| compound | space group | case | method | result |
|---|---|---|---|---|
| brookite TiO2 | Pbca | -1% uniaxial strain along [010] | DFT (PBE) | distance from Ti to its farthest first-shell neighbor 2.091 Å; ⟨ε⊥⟩ 0.351 % |
| Si3CSn2 | P3m1, #156 | (0001) in-plane biaxial strain of +4.5% | DFT (r2SCAN) | cell volume per atom 22.5 Å³/atom |